Formula  Space group  System  Theory  Remark  Result
InPb₄Te₅  I4/mmm  (110) face, film thickness 12.8 Å  GGA-PBE  -  density of states within about 0.2 eV of the Fermi level 0.155 states/eV per atom
ordered Ta₀.₅Nb₀.₅C  C2/m  (100) face, film thickness 17.8 Å  r²SCAN  -  density of states within about 0.2 eV of the Fermi level 0.275 states/eV per atom
C11b NbSi₂  -  (100) face, film thickness 4.9 Å  GGA-PBEsol  doubtful  density of states within about 0.2 eV of the Fermi level 0.598 states/eV per atom
C54 TiSi2  Fddd  (001) surface, 12.8 Å film  GGA-PBEsol  -  density of states within about 0.2 eV of the Fermi level 0.589 states/eV per atom
CeFeSi  -  (100) film, about 8 Å thick (on the ordered crystal's own axes), with Al for the outermost Si  GGA-PBE  -  density of states within about 0.2 eV of the Fermi level 1.310 states/eV per atom
ZrTa₂Ga₉  C2/m  (100) face, film thickness 6.9 Å  GGA-PBEsol  -  density of states within about 0.2 eV of the Fermi level 0.633 states/eV per atom
D019 Ti3In  P63/mmc  (0001) surface, 4.7 Å film  revPBE  -  density of states within about 0.2 eV of the Fermi level 2.195 states/eV per atom
NiCuO4  Imma  (110) surface, 7.9 Å film  GGA-PBEsol  -  density of states within about 0.2 eV of the Fermi level 0.557 states/eV per atom; spin polarisation near the Fermi level -8.41 %; largest spin moment on one atom 0.240 μB